r2SCAN predicts that GaAl6As7 [I-4m2, tetragonal] has an average volume per atom of 22.9 Å³ per atom.

PBEsol gives Mg3ZnCd [Imm2, orthorhombic] (at 1.5 GPa) an average volume per atom of 20.0 Å³ per atom.

SevenNet-0 (machine-learned potential) gives L21 MnRu2Sn (remark: not the ground state) an average volume per atom of 15.2 Å³ per atom.

r2SCAN gives CsRbPdCuCl6 [I-4m2, tetragonal] an average volume per atom of 24.7 Å³ per atom.

PET-OMat-S (machine-learned potential) predicts that CoPtSi4 [R-3m] has an average volume per atom of 14.5 Å³ per atom.

r2SCAN gives CsKBi2O4 [C2, monoclinic] an average volume per atom of 22.4 Å³ per atom.

r2SCAN gives KLiPtF6 [P312, trigonal] an average volume per atom of 15.3 Å³ per atom.

PET-OMAD-S (machine-learned potential) predicts that Y3SnAs4 [Pm-3m, cubic] has an average volume per atom of 24.0 Å³ per atom.

r2SCAN gives Ti2VPd3Ge3 [Amm2, orthorhombic] (remark: not the ground state; doubtful) an average volume per atom of 15.2 Å³ per atom.

PET-OMAD-S (machine-learned potential) gives KScSe2 [R-3m] an average volume per atom of 25.3 Å³ per atom.

HSE06 predicts that HfTiVN3 [P3m1, trigonal] (-1.6% biaxial strain in the (0001) plane) has an average volume per atom of 9.7 Å³ per atom.

GFN1-xTB (tight binding) predicts that Al3PAs2 [I-4m2, tetragonal] (at 1 GPa) has an average volume per atom of 21.2 Å³ per atom.